Computed values

| Formula | Space group | Theory | Enthalpy of formation [eV atom⁻¹] |
|---|---|---|---|
| hexagonal LaMgCu2 | P6_3/mmc | r²SCAN | -0.15 |
| monoclinic Zr5Co2 | C2/c | r²SCAN | -0.13 |
| orthorhombic SrIr2Zn3 | Cmcm | r²SCAN | -0.38 |
| monoclinic Cm2Cl5 | C2/c | r²SCAN | -2.40 |